* La2C2Te in No. 15: r²SCAN colour CIELAB (L*) 61, colour CIELAB (a*) 9, colour CIELAB (b*) 17, colour CIELAB (C*) 19
* V2FeNi in No. 123: r²SCAN Curie temperature 938 K, mean field temperature 1280 K, magnon bandwidth 470 meV
* ScAg2Sn in No. 59: r²SCAN plasma frequency 3.53 eV, rms Fermi velocity 5.00 ×10⁵ m/s, resistivity times mean free path 21.1 ×10⁻¹⁶ Ω m², lowest plasma frequency 2.80 eV, highest plasma frequency 4.63 eV, resistivity times mean free path along best axis 13.6 ×10⁻¹⁶ Ω m²
* Ni3AgSi6 in No. 166: r²SCAN field gradient Vzz (Ag) -10.2 ×10²¹ V/m², field gradient's asymmetry (Ag) 0.00